{"formula": "Tb3Cu4Ge4", "sg": "Immm", "xc": "r2SCAN", "average Bader charge of Tb [e]": 1.55, "average Bader charge of Cu [e]": -0.23, "average Bader charge of Ge [e]": -0.93}
{"formula": "VMn2Co5", "sg": "I4/mmm", "xc": "r2SCAN", "size of the Mn NMR quadrupolar coupling C_Q [MHz]": 5.14, "highest Mn NQR frequency [MHz]": 1.54}
{"formula": "BaAg9Zn3", "sg": "C2/m", "xc": "r2SCAN", "volume-normalised absorption cross-section of a small spherical particle in water over 400–700 nm [μm²/μm³]": 24, "volume-normalised absorption cross-section of a small spherical particle in water over 700–1350 nm [μm²/μm³]": 2.8}
{"formula": "Cs2Pt3S4", "sg": "Fmmm", "xc": "r2SCAN+rVV10", "elastic stiffness constant C44 [GPa]": 12.6, "elastic stiffness constant C55 [GPa]": 7.2, "elastic stiffness constant C66 [GPa]": 14.4}
{"formula": "MnInGaO4", "sg": "Imma", "xc": "r2SCAN+U", "average Bader volume of Mn [Å³]": 9.4, "average Bader volume of In [Å³]": 11.1, "average Bader volume of Ga [Å³]": 9.3, "average Bader volume of O [Å³]": 13.2}
{"formula": "PtRu2O6", "sg": "P-3m1", "xc": "r2SCAN", "modulus of rigidity [GPa]": 93.9, "modulus of elasticity [GPa]": 240, "Poisson's ratio ν": 0.28, "theoretical density [g/cm³]": 8.25, "inverse volume compressibility [GPa]": 168, "universal anisotropy index (5G_V/G_R + K_V/K_R − 6)": 0.53}
{"formula": "RbK2AlP2", "sg": "Ibam", "xc": "r2SCAN+rVV10", "d_NN(Al–P) [Å]": 2.44, "d_NN(K–P) [Å]": 3.17, "distance between nearest rubidium atoms [Å]": 3.22}
{"formula": "Na2CaHfH8", "sg": "I-4", "xc": "r2SCAN", "calculated lowest direct bandgap including spin-orbit interaction [eV]": 3.37}
{"formula": "C10H9BrCuNS", "sg": "P-1", "xc": "r2SCAN", "electronic band gap at the r2SCAN level without SOC [eV]": 2.12}
{"formula": "Tl4CeU3S12", "sg": "Im-3m", "xc": "r2SCAN+rVV10", "per-atom electron population of the occupied U(6d) states": 2.8, "per-atom electron population of the occupied U(5f) states": 2.9, "centre of gravity of the occupied U 5f states with respect to the top of the valence band [eV]": -1.29, "per-atom electron population of the occupied S(3p) states": 4.3, "centre of gravity of the occupied S 3p states with respect to the top of the valence band [eV]": -2.05}
{"formula": "Ni2PtAu", "sg": "Pmmm", "xc": "r2SCAN", "distance between nearest nickel atoms [Å]": 2.56, "d_NN(Ni–Pt) [Å]": 2.60, "d_NN(Ni–Au) [Å]": 2.70}
{"formula": "Mn2Sn", "sg": "P63/mmc", "xc": "r2SCAN", "heat of formation [eV per atom]": -0.01}